Sr(10$\bar{1}$0)/Mo$_{2}$C(111) by r2SCAN+rVV10 => work of separation 2.28 J/m², shortest distance across 2.61 Å, contact potential -1.57 eV
tetragonal MoO$_{2}$(100) on La$_{2}$SiO$_{5}$(10$\bar{1}$), coincidence cell 2 by r2SCAN+rVV10 with HSE06 band edges (remark: this method failed a lab check: a barrier's change between two metals on one substrate) => electron barrier 4.21 eV, hole barrier 2.03 eV
CaMg5Sb4 (P-3m1) by HSE06 => computed band gap 0.8 eV
P-3m1 MgI2(0001) on R-3m RbLaO2(0001) by r2SCAN+rVV10 with HSE06 band edges => valence offset (film less substrate) -3.30 eV, conduction offset (film less substrate) -3.91 eV
Ba$_{3}$P$_{4}$(010) deposited on BaO(100) by r2SCAN+rVV10 with HSE06 band edges => valence offset (film less substrate) 1.35 eV, conduction offset (film less substrate) -0.809 eV
junction between Si$_{0.09375}$Ge$_{0.90625}$ and In$_{0.0625}$Al$_{0.9375}$As$_{0.3125}$P$_{0.6875}$, pseudomorphic on GaAs(110) by HSE06 + spin-orbit coupling => hole barrier from the first layer into the second 1.39 eV, computed first layer's gap 0.745 eV, computed second layer's gap 2.02 eV
BaCaGeS4 (No. 11) by HSE06 => computed least direct gap 3.64 eV, computed band gap with spin-orbit coupling 3.43 eV
P-3m1 CaMg2Bi2(0001) on P63/mmc BaAgSb(0001) by r2SCAN+rVV10 => work of separation 1.05 J/m², shortest distance across 2.91 Å, interface dipole 2.50 eV
Ta(100) on CaS(100), coincidence cell 2 by r2SCAN+rVV10 with HSE06 band edges (remark: this method failed a lab check: a barrier's change between two metals on one substrate) => electron barrier 0.263 eV, hole barrier 3.13 eV
P63/mmc Ti(0001) on Pnma SrCaGe(101), fit 2 by r2SCAN+rVV10 (remark: this method failed a lab check: work of separation) => work of separation 2.13 J/m²
GeS(001)/ferroelectric orthorhombic HfO$_{2}$(100) by r2SCAN+rVV10 => work of separation 0.439 J/m², shortest distance across 2.75 Å, interface dipole -0.781 eV
Ni(111)/Ca$_{2}$PI(0001) by r2SCAN+rVV10 (remark: this method failed a lab check: work of separation) => work of separation 0.472 J/m²
monolayer GaTe on Sb(0001) by r2SCAN+rVV10 with HSE06 band edges (remark: this method failed a lab check: a barrier's change between two contacts, against spectra) => electron barrier 0.442 eV, hole barrier 1.68 eV
TlLaF4 (P4/mmm) by G₀W₀@r2SCAN (with r2SCAN's spin-orbit coupling added) => computed least direct gap by G0W0 with spin-orbit coupling 6.88 eV, computed excess of the least direct gap over the band gap by G0W0 with spin-orbit coupling 0.32 eV
Ba$_{2}$OTe(001)/AlInP$_{2}$(001) [zincblende (100)] by r2SCAN+rVV10 => work of separation 0.551 J/m², shortest distance across 2.87 Å, interface dipole -1.30 eV
Fm-3m PbS(100) on F-43m AlAs(110) by r2SCAN+rVV10 => work of separation 0.623 J/m², shortest distance across 2.29 Å, interface dipole -1.52 eV